Calculations on monoclinic Eu2O6S in C2/c, no. 15 with LDA yield a cell parameter a of 13.382 angstrom, a lattice parameter b of 4.149 angstrom, a cell parameter along the c axis of 8.010 angstrom and a ∠(a, c) of 107.76 deg.
With BLYP, we obtain for rock-salt CeS a G_iso of 43.5 GPa, a polycrystalline Young's modulus E of 106 GPa, a ν (polycrystalline) of 0.216, a c11 of 168 GPa, a c12 of 9.4 GPa and a c13 of 9.4 GPa.
Calculations on Cu6Sn5 in C2/c with RPBE yield a c33 of 113 GPa, a c44 of 26.8 GPa and a c66 of 31.5 GPa.
Calculations on orthorhombic CoHoO3 in Pnma, no. 62 (structure from r2SCAN with a Hubbard U correction) with r²SCANh (remark: 4f levels left out) yield a calculated Eg^dir of 2.51 eV.